Calculated properties

pseudomorphic Si0.5Ge0.5 on Si(001), Ge atom (bonded to 1 Si at 2.41 Å and 2 Ge at 2.46 to 2.53 Å; 2.0 Å from the defect's centre; 2.0 Å into the Si0.5Ge0.5 from the interface) at a Si vacancy (charge -1; spin moment 1 μB; 0.7 Å into the Si0.5Ge0.5 from the interface) in a stack; r2SCAN ΔSCF on HSE06 geometries (remark: atoms' shifts narrowly missed their lab check; one small model of the interface; the mean of any spin-split line); core-level Ge 2p binding-energy shift (relative to the same atom without the defect) -0.81 eV